r2SCAN+rVV10 predicts that a neutral Ag vacancy in Ag4PbMg13In2Te20 in I-4 (Ag-rich) has a formation enthalpy of 1.15 eV. r²SCAN predicts that tetragonal NaCa3Dy2Ru6AlSi5 in P4mm, No. 99 (remark: 4f levels left out) has a calculated bandgap of 0.00 eV. r²SCAN predicts that CaSn3F12 in C2/m has an enthalpy of formation of -2.94 eV per atom. a learned potential, on slabs that it relaxed and DFT didn't gives orthorhombic Sc13Ge16 in Cmcm, No. 63 an average surface energy of the equilibrium crystal shape from slabs relaxed with a machine-learned potential rather than DFT of 1.04 J/m2, an area fraction of the dominant facet family in the Wulff shape (MLIP-relaxed slabs, no DFT relaxation) of 50 %, a flatness of the Wulff construction from slabs optimized with a machine-learned interatomic potential and not with DFT of 1.47, a Wulff shape elongation (MLIP-relaxed slabs, no DFT relaxation) of 1.12 and a Wulff shape sphericity (MLIP-relaxed slabs, no DFT relaxation) of 0.85. GGA-PBEsol gives monoclinic La5Se5S2 in C2/m, No. 12 an enthalpy of formation of -2.06 eV per atom. r2SCAN+rVV10 gives ZrCl4 in P21212 a modulus of rigidity of 14 GPa and a Young's modulus (Y) of 35 GPa. r²SCAN gives the monoclinic La23TcO25(O2)11F (010) surface in Pm, No. 6 an ionisation energy of 3.40 eV. r²SCAN gives Zn2Be5O7 in C2 a modulus of rigidity of 112 GPa and a Young's modulus (Y) of 282 GPa.